Cr4MnCoC2 (Pmc21)
functional: GGA-PBE
formation energy: -0.1 eV per atom

Al2AsO6Tl (I-4)
functional: r²SCAN+rVV10
formation energy: -2.2 eV per atom

Cu6S11W4 (P3m1)
functional: HSEsol
formation energy: -0.6 eV per atom

Cl6Cs2MnPd (Cmcm)
functional: r²SCAN+U+rVV10
formation energy: -1.7 eV per atom

AuF6Ni (P-1)
functional: r²SCAN+U
formation energy: -1.5 eV per atom

CoK2O3 (C2/m)
functional: r²SCAN+rVV10
formation energy: -1.5 eV per atom

Br8HfTh (I-4m2)
functional: r²SCAN+rVV10
formation energy: -1.7 eV per atom

BLa2O6Sb (Pm)
functional: GGA-PBE
formation energy: -2.7 eV per atom

SbF3 (R3m)
functional: r²SCAN+D3
formation energy: -2.5 eV per atom
expt.: SbF3 (orthorhombic, Ama2): formation enthalpy -915.5 kJ/mol (298 K)

Cs2CrP2 (P-1)
functional: HSE06+D3
formation energy: -0.4 eV per atom

Cd2Te3Tl2 (P-4m2)
functional: r²SCAN
formation energy: -0.4 eV per atom

La2NiPtGe6 (P4mm)
functional: r²SCAN
formation energy: -0.7 eV per atom

FeMo2O7 (C2/c)
functional: r²SCAN+U
formation energy: -1.8 eV per atom

AsMnV (F-43m)
functional: r²SCAN
formation energy: -0.3 eV per atom

BeHfSi (P63/mmc)
functional: GGA-PBE
formation energy: -0.6 eV per atom

PbFe2O4 (Ama2)
functional: r²SCAN+U
formation energy: -1.5 eV per atom